At the PBEsol on HSE06 geometries level, manganese replacing gallium complexed with a nitrogen-site vacancy (Mn_Ga–V_N) in GaN (charge 0, spin 5/2, about Cs symmetry, nucleus: Ga with 4 N at 1.92 to 1.96 Å, 3.29 Å from the atom with the most spin, mean of 2 alike) (remark: the isotropic part lacks core polarization) shows a Fermi contact term for ⁶⁹Ga of 13.2 MHz and a ⁶⁹Ga anisotropic hyperfine parameter b (A∥ = a + 2b) of 0.73 MHz.